We ran MS2 on Zr<sub>2</sub>TiNbC<sub>2</sub>Si<sub>2</sub> (No. 25) (+0.8% biaxial strain in the (010) plane) and found that its D(E) averaged from about 0.2 eV below to about 0.2 eV above E<sub>F</sub> is 0.502 states/eV per atom.